Calculated properties

| Compound | Symmetry | Case | Theory | Remark | Result |
|---|---|---|---|---|---|
| Sb2Se3 | C2/m | - | r2SCAN+rVV10 | - | net magnetization 0.00 Bohr magnetons per atom |
| C4WZr3 | R-3m | - | r2SCAN meta-GGA | - | calculated density 8.56 g/cm3; ΔE vs. competing phases 69 meV per atom; atomization energy per atom 7.66 eV atom⁻¹; N(EF) 0.26 per eV per atom |
| GaO4Sb | Cmmm | temperature: 300 | r2SCAN meta-GGA | - | lattice contribution to the c-axis thermal conductivity at 300 K from Boltzmann transport theory at the r2SCAN level 44.78 W/m·K |
| Ba2NiO4 | I4/mmm | - | r2SCAN, from the optical spectrum | - | Drude plasma frequency 2.53 eV |
| WAl2 | P6422 | - | r2SCAN, from the optical spectrum | - | Drude plasma frequency 2.76 eV |
| Ga2LiSbSn | P-4m2 | - | r2SCAN meta-GGA | - | calculated density 5.24 g/cm3; ΔE vs. competing phases 23 meV per atom; atomization energy per atom 2.87 eV atom⁻¹; N(EF) 0.02 per eV per atom |
| CsDySb2Te5 | Pnma | - | r2SCAN+rVV10 | - | heat of formation -0.77 eV atom⁻¹ |
| Be3GePN5 | P21 | - | evGW0 | - | theoretical VBM–CBM gap 7.30 eV |
| CoO2 | Pa-3 | - | r2SCAN meta-GGA | - | theoretical VBM–CBM gap 0.00 eV |
| B2BeTa2(100) slab | P4/mbm | - | r2SCAN meta-GGA | - | work function Φ 4.86 eV |
| CaP2SrZn | Cmc2_1 | - | r2SCAN meta-GGA | - | heat of formation -1.11 eV atom⁻¹ |
| Gd3PS3 | Pm-3m | - | r2SCAN meta-GGA | - | compression modulus 79 GPa |
| GaMoO6Ta | P4_2nm | - | r2SCAN meta-GGA | - | calculated density 7.52 g/cm3; ΔE vs. competing phases 109 meV per atom; atomization energy per atom 6.10 eV atom⁻¹ |
| BBeGaO4 | R3 | - | r2SCAN, Reuss's bound at 300 K | - | bulk modulus (Reuss bound) at 300 K calculated with r²SCAN 196.9 GPa |
| CsPrS2SeZn | Pnma | - | r2SCAN+rVV10 | 4f moments left out | net magnetization 0.00 Bohr magnetons per atom |
| K2Se4SnZn | I-42m | - | r2SCAN meta-GGA | - | calculated density 4.35 g/cm3; atomization energy per atom 3.07 eV atom⁻¹ |